{"formula": "HgPd2Pt2S5", "sg": "C2/c, No. 15", "xc": "r2SCAN+rVV10", "density [g/cm³]": 8.31, "cohesive energy [eV/atom]": 4.16}
{"formula": "Ni3Pd3Ge2Si", "sg": "P-62m, No. 189", "xc": "DFT (LDA)", "magnetic moment [μB per atom]": 0.00}
{"formula": "NbOI3", "sg": "C2, No. 5", "xc": "r2SCAN+rVV10", "theoretical band gap [eV]": 0.99}
{"formula": "BaMn2Sb2", "sg": "I4/mmm, No. 139", "xc": "r2SCAN+rVV10, averaged at 300 K", "mean hole mass [mₑ]": 0.80}
{"formula": "Sc2GaSe2F5", "sg": "I-4m2, No. 119", "xc": "r2SCAN, of the electrons alone, at long wavelengths", "refractive index": 1.936, "birefringence": 0.047}
{"formula": "SrLa3Te2", "sg": "I4mm", "xc": "DFT-PBEsol", "logarithmic mean energy of the phonons that couple [meV]": 8.7, "London penetration depth without defects [nm]": 115, "coherence length without defects [nm]": 182, "spread of the superconducting gap over the Fermi surface [%]": 70, "product of λ and the phonons' mean square energy [meV²]": 56}
{"formula": "Ba2GaGe3", "sg": "P-6m2", "xc": "DFT (r2SCAN)", "theoretical band gap [eV]": 0.00}
{"formula": "MnOsAs", "sg": "P-62m, No. 189", "xc": "r2SCAN, from the Fermi surface", "mean plasma frequency [eV]": 3.13}